Q: What does HSE06 give for a (110)-oriented TiWCr2N2 surface (#99) (film 6.2 angstroms in thickness)?
A: The calculated energy gap is 0.00 eV.

Task: estimate the HSE06 result for WCr (Imma).
Answer: calculated energy gap 0.00 eV

Task: estimate the PBEsol+SOC result for the (0001) surface of UPt3 (P63/mmc) (5.0 Å film) (remark: doubtful).
Answer: surface energy σ 1.57 J m⁻²

Q: What does PET-MAD-S 1.6 (machine-learned potential) give for the neutral Mo_Al defect (next to 8 Al, 2 Nb and 2 Ti) in TiNbMo2Al12 (#139) (32-atom supercell, referenced to the pure elements)?
A: The defect formation enthalpy ΔHf is 1.62 eV.

Q: What does r2SCAN give for the (10-10) surface of CuGe (P63/mmc) (13.1 Å film)?
A: The surface energy σ is 0.95 J m⁻².

Q: What does r2SCAN give for LiSc2BiO6 (R3)?
A: The heat of formation is -2.55 eV atom⁻¹.

Q: What does HISS+SOC give for a (110)-oriented In2PBi surface (#122) (film 8.9 angstroms in thickness)?
A: The conduction band minimum below the vacuum level is 3.74 eV.

Q: What does r2SCAN+rVV10 give for FeCo4PdPt5Cu (#6)?
A: The net magnetization is 1.14 μB per atom.

Task: estimate the LDA result for the (100) surface of Ag3Sn (Imm2) (6.3 Å film) (remark: doubtful: it includes the strain energy of another functional's geometry).
Answer: surface energy σ 0.97 J m⁻²

Q: What does r2SCAN give for a (001)-oriented Ti4MoN4 surface (#87) (film 8.4 angstroms in thickness)?
A: The density of states within about 0.2 eV of the Fermi energy is 0.458 states/eV per atom.

Q: What does r2SCAN give for a (001)-oriented TiFeP surface (#62) (film 6.7 angstroms in thickness) (remark: doubtful)?
A: The surface energy σ is 2.19 J m⁻².

Task: estimate the HSE06+D3(BJ) result for Te substituting for S (site 2 of 4) in VSn2NbS8 (P2/m) (1 in 16).
Answer: density of states within about 0.4 eV of the Fermi energy 0.052 states/eV per atom, DOS spin polarization near EF 34.57 %, total spin magnetic moment of the cell 4 μ_B and maximum local spin moment 1.779 μ_B

Task: estimate the PBEsol result for SrSb2 (#11).
Answer: atomic volume 30.3 Å3/atom

Q: What does rev-vdW-DF2 give for a (010)-oriented Rb2SrSn2Se4 surface (#12) (film 8.4 angstroms in thickness)?
A: The VBM depth below vacuum is 4.12 eV.

Q: What does HSE06 give for the neutral Si_Au defect in LaYAuSi3 (#69) (supercell size: 24 atoms)?
A: The density of states within about 0.4 eV of the Fermi energy is 0.275 states/eV per atom.

Task: estimate the r2SCAN result for AgCu8 (#148).
Answer: heat of formation 0.06 eV atom⁻¹

Task: estimate the PBEsol result for the (010) surface of AlSb (Cm) (9.6 Å film).
Answer: average nearest-neighbor distance 2.695 Å, geometric slab thickness excluding atomic radii 10.30 Å and minimum distance between any two atoms 2.600 Å

Q: What does LDA give for Tl substituting for Hg in Mg2HgZnS4 (P3m1) (1 in 4) (remark: doubtful: the moment doesn't fit the electron count, so bands are partly filled on this k-mesh)?
A: The total spin magnetic moment of the cell is 0.553 μ_B and the maximum local spin moment is 0.089 μ_B.

Task: estimate the r2SCAN result for Sc5AlN6 (#65).
Answer: a-axis length 4.465 Å, b-axis length 13.27 Å and unit-cell parameter c 4.463 Å

Q: What does HSE06 give for the Hf_Ca defect in tetragonal CaSi2 (sublattice concentration 1/10)?
A: The density of states within about 0.4 eV of the Fermi energy is 0.229 states/eV per atom.

Q: What does PBEsol give for Zr5In (#65)?
A: The atomic volume is 21.9 Å3/atom.

Q: What does HSE06 give for a (010)-oriented Ag2CuZn3 surface (#65) (film 6.3 angstroms in thickness)?
A: The density of states within about 0.2 eV of the Fermi energy is 0.359 states/eV per atom.

Task: estimate the PBEsol result for Zr4IrPt7Ag4 (#12) (closely spaced dopants).
Answer: density of states within about 0.4 eV of the Fermi energy 0.377 states/eV per atom

Task: estimate the EAM (force field) result for PdAu8 (#139).
Answer: lowest q = 0 optical phonon frequency ν_opt (minus sign if imaginary) 65.71 cm⁻¹